Computed values

compound; space group; theory; result
Ca₄CuAuN₂; No. 38; DFT-r2SCAN; "electric field gradient Vzz at Cu -2.95 ×10²¹ V/m²; Cu quadrupolar asymmetry parameter ηQ 0.71; modulus of the copper nuclear quadrupole coupling e²Qq/h 15.7 MHz; max. NQR freq. (Cu) 8.50 MHz"
Y₃Mg₃RhIr₂; No. 189; DFT-r2SCAN; "electric field gradient Vzz at Y 3.80 ×10²¹ V/m²; Y quadrupolar asymmetry parameter ηQ 0.55; electric field gradient Vzz at Mg -0.83 ×10²¹ V/m²; Mg quadrupolar asymmetry parameter ηQ 0.15; modulus of the magnesium nuclear quadrupole coupling e²Qq/h 3.98 MHz; max. NQR freq. (Mg) 1.19 MHz"
NiPdGe; No. 129; DFT-r2SCAN; "electric field gradient Vzz at Ni 1.49 ×10²¹ V/m²; Ni quadrupolar asymmetry parameter ηQ 0.00; modulus of the nickel nuclear quadrupole coupling e²Qq/h 5.85 MHz; max. NQR freq. (Ni) 2.93 MHz; electric field gradient Vzz at Ge -3.67 ×10²¹ V/m²; Ge quadrupolar asymmetry parameter ηQ 0.00"
Pt5Ga2Al; Pbam; DFT-r2SCAN; "electric field gradient Vzz at Ga 4.53 ×10²¹ V/m²; Ga quadrupolar asymmetry parameter ηQ 0.23; modulus of the gallium nuclear quadrupole coupling e²Qq/h 18.7 MHz; max. NQR freq. (Ga) 9.45 MHz; electric field gradient Vzz at Al -2.17 ×10²¹ V/m²; Al quadrupolar asymmetry parameter ηQ 0.88"
Mg₂ZnIn; No. 123; DFT-r2SCAN; "electric field gradient Vzz at Mg 0.13 ×10²¹ V/m²; Mg quadrupolar asymmetry parameter ηQ 0.54; modulus of the magnesium nuclear quadrupole coupling e²Qq/h 0.617 MHz; max. NQR freq. (Mg) 0.176 MHz; electric field gradient Vzz at Zn -0.66 ×10²¹ V/m²; Zn quadrupolar asymmetry parameter ηQ 0.00"
C12H9CdCl2N3; P-1; r²SCAN+rVV10; "electric field gradient Vzz at Cd -4.24 ×10²¹ V/m²; Cd quadrupolar asymmetry parameter ηQ 0.74"
Ni₃PdSi₄; No. 11; DFT-r2SCAN; "electric field gradient Vzz at Pd 3.94 ×10²¹ V/m²; Pd quadrupolar asymmetry parameter ηQ 0.30; modulus of the palladium nuclear quadrupole coupling e²Qq/h 63.0 MHz; max. NQR freq. (Pd) 18.6 MHz"
BaInAsO; No. 26; r²SCAN+rVV10; "electric field gradient Vzz at O 7.70 ×10²¹ V/m²; O quadrupolar asymmetry parameter ηQ 0.72; modulus of the oxygen nuclear quadrupole coupling e²Qq/h 4.77 MHz; max. NQR freq. (O) 1.32 MHz"
Cs₂RuO₃; No. 190; r²SCAN+rVV10; "electric field gradient Vzz at Ru -8.72 ×10²¹ V/m²; Ru quadrupolar asymmetry parameter ηQ 0.00; modulus of the ruthenium nuclear quadrupole coupling e²Qq/h 96.9 MHz; max. NQR freq. (Ru) 29.1 MHz; electric field gradient Vzz at O 3.79 ×10²¹ V/m²; O quadrupolar asymmetry parameter ηQ 0.32"
Ca₃RhSn; No. 69; DFT-r2SCAN; "electric field gradient Vzz at Rh -8.31 ×10²¹ V/m²; Rh quadrupolar asymmetry parameter ηQ 0.89; electric field gradient Vzz at Sn 5.77 ×10²¹ V/m²; Sn quadrupolar asymmetry parameter ηQ 0.36"
FrRaNbSe₄; No. 11; r²SCAN+rVV10; "electric field gradient Vzz at Fr 7.28 ×10²¹ V/m²; Fr quadrupolar asymmetry parameter ηQ 0.53; electric field gradient Vzz at Ra -14.5 ×10²¹ V/m²; Ra quadrupolar asymmetry parameter ηQ 0.90; electric field gradient Vzz at Nb -3.31 ×10²¹ V/m²; Nb quadrupolar asymmetry parameter ηQ 0.37"
ScSiTe₃; No. 162; r²SCAN+rVV10; "electric field gradient Vzz at Te 39.5 ×10²¹ V/m²; Te quadrupolar asymmetry parameter ηQ 0.04"
CuMoO4; P-1; r²SCAN+U; "electric field gradient Vzz at Cu -15.8 ×10²¹ V/m²; Cu quadrupolar asymmetry parameter ηQ 0.06; modulus of the copper nuclear quadrupole coupling e²Qq/h 83.9 MHz; max. NQR freq. (Cu) 42.0 MHz; electric field gradient Vzz at Mo 10.8 ×10²¹ V/m²; Mo quadrupolar asymmetry parameter ηQ 0.87"
Ba₄SiTeI₂; No. 10; r²SCAN+rVV10; "electric field gradient Vzz at Si 1.04 ×10²¹ V/m²; Si quadrupolar asymmetry parameter ηQ 0.05; electric field gradient Vzz at Te 3.93 ×10²¹ V/m²; Te quadrupolar asymmetry parameter ηQ 0.79"
LaAuAl; No. 187; DFT-r2SCAN; "electric field gradient Vzz at Al 2.77 ×10²¹ V/m²; Al quadrupolar asymmetry parameter ηQ 0.00; modulus of the aluminum nuclear quadrupole coupling e²Qq/h 9.80 MHz; max. NQR freq. (Al) 2.94 MHz"
AlP3; R-3m; DFT-r2SCAN; "electric field gradient Vzz at Al 0.91 ×10²¹ V/m²; Al quadrupolar asymmetry parameter ηQ 0.00; modulus of the aluminum nuclear quadrupole coupling e²Qq/h 3.23 MHz; max. NQR freq. (Al) 0.970 MHz; electric field gradient Vzz at P -6.84 ×10²¹ V/m²; P quadrupolar asymmetry parameter ηQ 0.61"
Pt₆AuAl; No. 123; DFT-r2SCAN; "electric field gradient Vzz at Al -0.56 ×10²¹ V/m²; Al quadrupolar asymmetry parameter ηQ 0.00; modulus of the aluminum nuclear quadrupole coupling e²Qq/h 1.99 MHz; max. NQR freq. (Al) 0.597 MHz"
La6AsP3S2; C2/m; r²SCAN+rVV10; "electric field gradient Vzz at As 1.22 ×10²¹ V/m²; As quadrupolar asymmetry parameter ηQ 0.33; modulus of the arsenic nuclear quadrupole coupling e²Qq/h 9.19 MHz; max. NQR freq. (As) 4.68 MHz; electric field gradient Vzz at S 0.40 ×10²¹ V/m²; S quadrupolar asymmetry parameter ηQ 0.60"
ordered Ba₀.₅Sr₀.₅In; No. 25; DFT-r2SCAN; "electric field gradient Vzz at Ba 2.08 ×10²¹ V/m²; Ba quadrupolar asymmetry parameter ηQ 0.37; modulus of the barium nuclear quadrupole coupling e²Qq/h 11.8 MHz; max. NQR freq. (Ba) 6.05 MHz; electric field gradient Vzz at Sr -1.65 ×10²¹ V/m²; Sr quadrupolar asymmetry parameter ηQ 0.28"
La₃CoAg; No. 12; DFT-r2SCAN; "electric field gradient Vzz at Co -4.40 ×10²¹ V/m²; Co quadrupolar asymmetry parameter ηQ 0.93; modulus of the cobalt nuclear quadrupole coupling e²Qq/h 44.7 MHz; max. NQR freq. (Co) 8.68 MHz; electric field gradient Vzz at Ag -7.48 ×10²¹ V/m²; Ag quadrupolar asymmetry parameter ηQ 0.08"
Sn₂Se₂S; No. 36; r²SCAN+rVV10; "electric field gradient Vzz at S 5.29 ×10²¹ V/m²; S quadrupolar asymmetry parameter ηQ 0.38; modulus of the sulfur nuclear quadrupole coupling e²Qq/h 8.88 MHz; max. NQR freq. (S) 4.55 MHz"
Sr₂Y₂Sn₂S; No. 139; DFT-r2SCAN; "electric field gradient Vzz at Sn -6.13 ×10²¹ V/m²; Sn quadrupolar asymmetry parameter ηQ 0.00; electric field gradient Vzz at S 2.80 ×10²¹ V/m²; S quadrupolar asymmetry parameter ηQ 0.00; modulus of the sulfur nuclear quadrupole coupling e²Qq/h 4.70 MHz; max. NQR freq. (S) 2.35 MHz"
Ba2ScAlS5; Cmc21; r²SCAN+rVV10; "electric field gradient Vzz at Sc 1.45 ×10²¹ V/m²; Sc quadrupolar asymmetry parameter ηQ 0.50; modulus of the scandium nuclear quadrupole coupling e²Qq/h 7.69 MHz; max. NQR freq. (Sc) 1.60 MHz; electric field gradient Vzz at Al -1.53 ×10²¹ V/m²; Al quadrupolar asymmetry parameter ηQ 0.69"
Ce₄O₄I₃Br; No. 99; r²SCAN+rVV10; "electric field gradient Vzz at Br -7.32 ×10²¹ V/m²; Br quadrupolar asymmetry parameter ηQ 0.16; modulus of the bromine nuclear quadrupole coupling e²Qq/h 54.6 MHz; max. NQR freq. (Br) 27.4 MHz"
Mg₂Rh₂AgZn₅; No. 127; DFT-r2SCAN; "electric field gradient Vzz at Ag -0.94 ×10²¹ V/m²; Ag quadrupolar asymmetry parameter ηQ 0.00"
YAu2Al5; Immm; DFT-r2SCAN; "electric field gradient Vzz at Y 9.24 ×10²¹ V/m²; Y quadrupolar asymmetry parameter ηQ 0.09"
C₁₅H₁₄BrCuN₃O₂; No. 2; r²SCAN+rVV10; "electric field gradient Vzz at Cu -10.2 ×10²¹ V/m²; Cu quadrupolar asymmetry parameter ηQ 0.72; modulus of the copper nuclear quadrupole coupling e²Qq/h 54.4 MHz; max. NQR freq. (Cu) 29.5 MHz; electric field gradient Vzz at Br 19.5 ×10²¹ V/m²; Br quadrupolar asymmetry parameter ηQ 0.72"
Au₅InSb; No. 123; DFT-r2SCAN; "electric field gradient Vzz at In 0.56 ×10²¹ V/m²; In quadrupolar asymmetry parameter ηQ 0.00; modulus of the indium nuclear quadrupole coupling e²Qq/h 10.5 MHz; max. NQR freq. (In) 1.76 MHz; electric field gradient Vzz at Sb 8.96 ×10²¹ V/m²; Sb quadrupolar asymmetry parameter ηQ 0.00"
Ta₆NbGa; No. 200; DFT-r2SCAN; "electric field gradient Vzz at Ta -23.4 ×10²¹ V/m²; Ta quadrupolar asymmetry parameter ηQ 0.61; modulus of the tantalum nuclear quadrupole coupling e²Qq/h 1790 MHz; max. NQR freq. (Ta) 369 MHz; electric field gradient Vzz at Nb 0.00 ×10²¹ V/m²; electric field gradient Vzz at Ga 0.00 ×10²¹ V/m²"
Eu2SnO4; Pbam; DFT-r2SCAN; "electric field gradient Vzz at Eu -17.5 ×10²¹ V/m²; Eu quadrupolar asymmetry parameter ηQ 0.04; modulus of the europium nuclear quadrupole coupling e²Qq/h 381 MHz; max. NQR freq. (Eu) 114 MHz; electric field gradient Vzz at Sn -12.4 ×10²¹ V/m²; Sn quadrupolar asymmetry parameter ηQ 0.87"
AlSiPo; No. 166; r²SCAN+rVV10; "electric field gradient Vzz at Po -7.62 ×10²¹ V/m²; Po quadrupolar asymmetry parameter ηQ 0.00"
Y2InSn; Amm2; DFT-r2SCAN; "electric field gradient Vzz at In -10.2 ×10²¹ V/m²; In quadrupolar asymmetry parameter ηQ 0.54; modulus of the indium nuclear quadrupole coupling e²Qq/h 191 MHz; max. NQR freq. (In) 31.1 MHz; electric field gradient Vzz at Sn -9.19 ×10²¹ V/m²; Sn quadrupolar asymmetry parameter ηQ 0.02"